DFT results

[r²SCAN] Al1 B1 N2 (P3m1), (11-20) surface, 7.1 Å thin film: ionization potential = 5.1 eV
[GGA-PBEsol] Li2 Nb1 O6 Ta1 (R3), Sn_Nb, 1 of 4 replaced: net spin magnetization integrated over the cell = 0.999 μ_B, maximum local spin moment = 0.148 μ_B